Calculated properties

At the r2SCAN level, a Ga atom (bonded to 4 O; 3.28 Å from the defect) at interstitial H (charge +1; as a hydroxyl; nearest metals Ga at 2.4 Å, In at 2.7 Å, Ga at 3.3 Å, Zn at 3.5 Å and Ga at 3.7 Å) in low-density non-crystalline InGaZnO4 (mass density 4.75 g/cm³) (remark: such values missed their lab check; a learned potential made the glass) shows a gallium-71 quadrupolar coupling C_Q of -8.5 MHz and a quadrupolar asymmetry of 0.75.